DFT results

Crystal	Space group	System	Theory	Remark	Result
elementary step N(CH₃)₂* + * → CH₃NCH₂* + H* on TaSi₂(101̄2) with Si termination	-	-	optB88-vdW//rev-vdW-DF2	the same calculation in rev-vdW-DF2 missed its lab check	transition-state energy relative to the adsorbed reactant 1.57 eV
amorphous SiBCN network in which 8% of the atoms are hydrogen (simulation cell Si₂₈B₂₄N₅₄C₈H₁₀)	-	reaction Si-N + HF → Si-F + H-N of one molecule with one Si-N bond, at one 1.83 Å bond picked for a low product, with the attacked Si bonded to 3 N and 1 C, and the leaving N to 1 B and 2 Si at angles of 97° and 127° to the bond, in the product	r2SCAN+rVV10	the glass is a bond-switching model	attacked-Si Bader charge 3.05 e; Bader charge of the leaving nitrogen -1.95 e; Bader charge q of the F from the incoming molecule -0.88 e; partial charge (Bader) on the transferred H 0.43 e
Si(111), with one H on each top Si atom	-	etch step (*Si)SiH2Cl + HF(g) + H2O(g) → *SiH + H2O(g) + SiH2ClF(g) (HF breaking the last Si-Si back bond, with H2O as the proton's relay), 1.15 nm² cell	transition-state theory on r2SCAN+rVV10	this method missed its lab check on barriers	log10 k (k in s⁻¹, reaction from the adsorbed state, 25 °C) -7.6; log10 k (k in s⁻¹, reaction from the adsorbed state, 250 °C) 0.0; log10 k (k in s⁻¹, reaction from the adsorbed state, 600 °C) 3.9
isolated neutral Fe–Kr atom pair	-	lowest electronic state found, relative to the separated-atom limit	scalar-relativistic CCSD(T)	not checked against measurements	interatomic potential at 0.35 Å 4284.0 eV; interatomic potential at 0.4 Å 2924.4 eV; interatomic potential at 0.45 Å 2076.0 eV; interatomic potential at 0.5 Å 1524.7 eV; interatomic potential at 0.6 Å 860.2 eV; interatomic potential at 0.7 Å 506.4 eV
free-standing 1T-ZrSe₂ monolayer with Ti at the Zr site	-	-	HSE06	such sites, shapes and spins missed their lab check	total spin moment, charge state +2 0.0 μB; shortest Ti–Se interatomic distance at charge +2 2.38 Å; QB(Ti) at q = +2 1.74 e; total spin moment, charge state 0 0.0 μB; shortest Ti–Se interatomic distance at charge 0 2.58 Å; QB(Ti) at q = 0 1.81 e
antipolar orthorhombic Pbca Hf₀.₅Zr₀.₅O₂ with cation fractions of 12.5% gallium and 12.5% tantalum	-	fully relaxed, single Hf₁₂Zr₁₂Ga₄Ta₄O₆₄ SQS	PBEsol	not checked against measurements	total energy difference with respect to the polar Pca2_1 polymorph 12.6 meV per formula unit
clean (0001) facet of Ru	-	(cyclopentadienyl)trimethoxohafnium adsorbed on a full inhibitor layer of acetic acid (bound by AcOH → C2H3O2* + ½ H2; 7.6 per nm²), less one molecule per cell,, 1.57 nm² of surface per supercell	r2SCAN+rVV10	-	nearest-neighbor distance from the molecule's H to surface Ru 2.82 Å; z-position of the precursor Hf relative to the top heavy atom of the undisturbed layer 2.4 Å; total Bader charge of the adsorbed molecule 0.00 e
the reaction Al(CH3CH(CH2)CH3)2(CH3CH(CH3)O)* → Al(CH3CH(CH2)CH3)(CH3CH(CH3)O)* + CH3CH(CH2)CH3* on Al-terminated Al3Ti(110)	-	-	RPBE//rev-vdW-DF2	no saddle, as the path falls straight to the products	Ea along the proposed path (from the adsorbed reactant) 0.16 eV; energy of the highest point on the proposed path relative to the gas-phase reactant -0.15 eV
substitutional nitrogen impurity (N_O) in low-density (5.24 g cm⁻³) amorphous InGaZnO₄	-	relative to half a molecule each of N₂ and O₂, electron chemical potential at the CBM, O site with original nearest neighbours Ga at 1.86, 1.88 Å and Zn at 2.04 Å	r2SCAN	a learned potential made the glass; not checked against measurements, and a related check on crystals missed; a single hole may be bound too weakly; one site in one model	E_f (q = 0) 4.24 eV
beta-Si₃N₄	-	Hg dopant on a Si site, net spin moment: 1 μB for charge -1, 0 μB for charge -2	r2SCAN	such values missed their lab check	0 K emission peak width (FWHM) for capture of a CBM electron by the -1 charge state 0.51 eV; emission FWHM at 0 K for hole capture in charge state -2 0.46 eV
near-interface N-Si2 dangling bond in the Si₃N₄/Si(001) system	-	3.1 Å into the amorphous Si3N4 from interface 1, total charge 0, reaction: N• + H2 → N-H + H	HSE06	one path at one site in one model; the products have a lower arrangement; not checked against measurements	barrier height for the reverse reaction 0.63 eV
zinc-blende AlAs	F-43m	interstitial P	r2SCAN	-	Bader charge on P for defect charge state q = -1 -1.63 e
e + GaH₂ → H + GaH+ + 2e (dissociative ionization, gas phase)	-	-	r2SCAN-D4//ωB97X-D3(BJ)	not checked against measurements	thermodynamic threshold (T = 0 K) 10.19 eV
GaP	-	vacancy on the Ga sublattice, charge state -3, free-carrier scattering neglected, defect concentration 1 × 10²⁰ cm⁻³	PBEsol (partly with r2SCAN force constants) + T-matrix and Boltzmann transport	the same calculation in r2SCAN missed its lab check on dopants that give free carriers; the defect's scattering is probably a little low; the change in the bonds probably reaches beyond the atoms calculated; from a small supercell, whose images affect the defect strongly; a lower structure may have been missed; this charge state may not be the stable one	κL at 200 K 37.5 W m⁻¹ K⁻¹; κL at 400 K 22.4 W m⁻¹ K⁻¹; κL at 600 K 16.7 W m⁻¹ K⁻¹
SiH₃SiHSiH₃* → SiH₃SiH* + SiH₃* on Si-terminated CoSi₂(111)	-	-	optB88-vdW//rev-vdW-DF2	not checked against measurements; a bond is so stretched that an adsorbate may be little more than its pieces	surface reaction energy ΔE, each adsorbate in its own cell -0.37 eV
H₂(a) → 2 H(a) over Rh(211) predosed with H to 15.0 atoms/nm²	-	slab area 1.07 × 10⁻¹⁴ cm² per cell	RPBE//rev-vdW-DF2	a pose with a barely broken bond is lower; an adsorbed state may be short-lived; only a state on top of the layer, and a chemisorbed one may have been missed; it may split as it lands; getting through the layer probably has a higher barrier	transition-state energy relative to the adsorbed reactant 0.16 eV
OH adsorbed on amorphous SiO2 with 4.1 OH per nm²	-	coverage 0.69 × 10¹⁴ cm⁻², molecular state	r2SCAN+rVV10	distant slab atoms move, so it may depend on the cell's size; one small patch, and a learned potential made the glass; the surface is metastable, as it has a lower form; a bond of the surface opens	closest bonding distance of adsorbate O to surface Si 1.60 Å; shortest H···O hydrogen-bond distance in O-H···O, adsorbate as donor 1.80 Å; largest change in d(O–H) from the free to the adsorbed molecule 0.001 Å
freestanding (100)-oriented antipolar Pbca ZrO₂ thin film with a thickness of 6 cation layers	-	top and bottom surfaces each with 2 H₂O added per 27 Å², Miller indices of the 10.1 × 5.3 × 5.1 Å cell	one-shot HSE06 on r2SCAN+rVV10 orbitals and geometries	not checked against measurements	relative energy (references: bulk monoclinic P21/c and free H₂O, 0 K) 45.1 meV per cation; total energy of the corresponding bulk phase relative to the bulk m-phase (P21/c) 54.5 meV per cation
LiPtGa2	Fm-3m	-	RPBE	not checked against measurements	total Fermi surface area, summed over both spins 26.8 Å⁻²; mean Fermi velocity vF 11.4 ×10⁵ m/s; Fermi-level DOS per atom 0.230 states/(eV atom)
RuAl	Pm3̄m, #221	Ge dopant on a Ru site	r2SCAN	not checked against measurements	solution energy of Ge relative to bulk Ge and bulk Ru 0.87 eV
an isolated pair of neutral Rh and I atoms	-	lowest electronic state found, classical scattering by the repulsive part of the potential, I striking Rh at rest, by laboratory energy	scalar-relativistic r2SCAN	not checked against measurements	cross-section for nuclear stopping at an energy of 223 eV 591 eV Å²; cross-section for nuclear stopping at an energy of 670 eV 1170 eV Å²; cross-section for nuclear stopping at an energy of 2233 eV 2180 eV Å²; cross-section for nuclear stopping at an energy of 6700 eV 3570 eV Å²
amorphous In-Ga-Zn oxide (In:Ga:Zn = 1:1:2)	-	O atom (neighbours Zn at 1.93 Å (which has 4 O), Zn at 2.01 Å (4 O), Zn at 2.03 Å (4 O), In at 2.11 Å (5 O)), defect-free, quenched sample 2	r2SCAN	not checked against measurements; a learned potential made the glass	O 1s XPS binding energy shift (initial-state approximation) referenced to the mean of all O sites in the defect-free film 0.38 eV
Ir(111), with a quarter layer of O in fcc hollows (2×2)	-	N atom (in C6H19N3Si; bonded to 2 C and Si, and to Ir of the surface) of reacted SiH(NMe2)3 (rearranged), coverage 0.98 per nm²	PBEsol ΔSCF on r2SCAN+rVV10 geometries	not checked against measurements; other products may be lower	N 1s core-electron binding energy shift (ΔCEBE) from N attached to 2 C and one Si in gaseous (Me2N)3SiH, with the substrate's pre-adsorption work function φ added 1.30 eV
CH₃NH₂ adsorbate on Al₃Ta(110), Al-terminated	-	-	optB88-vdW//rev-vdW-DF2	the same calculation in rev-vdW-DF2 missed its lab check	adsorption energy E_ads (negative = bound) -1.10 eV; E_form (ref. CH₄(g), NH₃(g), H₂(g)) -0.08 eV